DFT results

Ru at the fcc Cu Σ9 (221)[1-10] symmetric tilt GB, solute coverage of one atom per 0.77 nm²; r2SCAN (remark: not checked against measurements); solute energy at the most stable free-surface site on either side of the fracture, relative to substitutional solution in bulk Cu (negative = segregates) 0.07 eV
Ru at the Cu(111)/Ta2N(0001) coincidence interface (trigonal Ta2N, Ta-terminated), area per solute 0.72 nm², supercell with 13:9 surface cells, rotation angle 13.9°, in-plane strains in Ta2N of -1.2% and -1.2%; r2SCAN (remark: not checked against measurements; an idealized interface, with no sites tried inside the Ta2N; the conductor would break within itself first); solute free-surface segregation energy, Ta2N fracture surface vs bulk Cu substitutional site (negative if favourable) -0.92 eV
Ag at the Cu(111)/α-Al2O3(0001) coincidence interface with Al-terminated α-Al2O3, area per solute 0.72 nm², supercell with 13:4 surface cells, rotation angle 13.9°, in-plane strains in Al2O3 of -4.2% and -4.2%; r2SCAN (remark: not checked against measurements; an idealized interface, with no sites tried inside the Al2O3; the cell's two interfaces act on each other across the thin layer; the fracture surfaces are metastable); surface segregation energy, substitutional solute in bulk Cu to the Cu fracture surface, negative if bound -1.00 eV
Zn at the coincidence interface of Cu(111) with Si-terminated 3C-SiC(111), one solute atom per 0.72 nm², matched at 13:9 surface cells, rotated by 13.9°, SiC strained by -1.4% and -1.4%; r2SCAN (remark: not checked against measurements; an idealized interface, with no sites tried inside the SiC; the conductor would break within itself first; includes a transfer of charge that parted faces wouldn't have); solute free-surface segregation energy, SiC fracture surface vs bulk Cu substitutional site (negative if favourable) -0.37 eV
Al at the coincidence interface of Cu(111) with Ti(0001), one solute atom per 0.66 nm², matched at 4:3 surface cells, rotated by 30°, Ti strained by -0.6% and -0.6%; r2SCAN (remark: not checked against measurements; an idealized interface, with no sites tried inside the Ti; the conductor would break within itself first); solute energy on the Ti cleavage surface minus that on a substitutional site in bulk Cu (negative means segregation) 0.75 eV
Sn at the coincidence interface of Cu(111) with β-Si3N4(0001), one solute atom per 0.50 nm², matched at 9:1 surface cells, rotated by 0°, Si3N4 strained by -0.3% and -0.3%; r2SCAN (remark: not checked against measurements; an idealized interface, with no sites tried inside the Si3N4; the conductor would break within itself first; the fracture surfaces are metastable); surface segregation energy, substitutional solute in bulk Cu to the Cu fracture surface, negative if bound -1.66 eV
Zr at the coincidence interface of Cu(111) with Ti-terminated TiN(111), one solute atom per 0.66 nm², matched at 4:3 surface cells, rotated by 30°, TiN strained by -2.4% and -2.4%; r2SCAN (remark: not checked against measurements; an idealized interface, with no sites tried inside the TiN; the conductor would break within itself first); solute free-surface segregation energy, TiN fracture surface vs bulk Cu substitutional site (negative if favourable) 0.17 eV
Zr at the CSL interface of Cu(111) with two graphene layers, 1 solute per 0.66 nm², 12:13 surface-cell coincidence, twist 16.1°, graphene strain -1.5% and -1.5%; r2SCAN+rVV10 (remark: not checked against measurements; an idealized interface, with no sites tried inside the graphene); free-surface segregation energy from a substitutional site in bulk Cu (negative if bound) (solute on the graphene fracture surface) 3.78 eV
Ag segregated to the coincidence interface between Cu(111) and Ru(0001), interfacial solute density of one atom per 0.72 nm², 13:12 surface cells in coincidence at 16.1°, ruthenium layer strained by -2.7% and -2.7%; r2SCAN (remark: not checked against measurements; an idealized interface, with no sites tried inside the Ru; the conductor would break within itself first); surface segregation energy, substitutional solute in bulk Cu to the Cu fracture surface, negative if bound -0.58 eV
Al segregated to the coincidence interface between Cu(111) and Mo(110), interfacial solute density of one atom per 1.11 nm², 10:8 surface cells in coincidence at 5.3°, molybdenum layer strained by 0.3% and -1.7%; r2SCAN (remark: not checked against measurements; an idealized interface, with no sites tried inside the Mo; the conductor would break within itself first); solute energy on the Mo cleavage surface minus that on a substitutional site in bulk Cu (negative means segregation) 0.35 eV
Ta at the Cu/TaN coincidence phase boundary, (111) plane of Cu against the N-terminated (0001) plane of WC-type TaN, area per solute 0.66 nm², supercell with 4:3 surface cells, rotation angle 30°, in-plane strains in TaN of -0.6% and -0.6%; r2SCAN (remark: not checked against measurements; an idealized interface, with no sites tried inside the TaN; the two sides sheared, so it depends on the coverage; the fracture surfaces are metastable); surface segregation energy, substitutional solute in bulk Cu to the Cu fracture surface, negative if bound -0.02 eV
Zr solute at the Cu(111)∥bcc-Ta(110) CSL interface, interfacial solute density of one atom per 0.78 nm², 14:10 surface cells in coincidence at 10.2°, tantalum layer strained by 3.1% and -2.7%; r2SCAN (remark: not checked against measurements; an idealized interface, with no sites tried inside the Ta; the conductor would break within itself first); surface segregation energy, substitutional solute in bulk Cu to the Cu fracture surface, negative if bound -0.35 eV